Calculated properties

tetragonal LaHfRh (P4/nmm) / DFT-r2SCAN / occupation n_5d per La atom: 2.3 / centroid of the occupied La 5d PDOS (EF = 0): -1.61 eV / occupation n_4f per La atom: 0.1 / centroid of the occupied La 4f PDOS (EF = 0): -1.78 eV / occupation n_5d per Hf atom: 2.8 / centroid of the occupied Hf 5d PDOS (EF = 0): -2.22 eV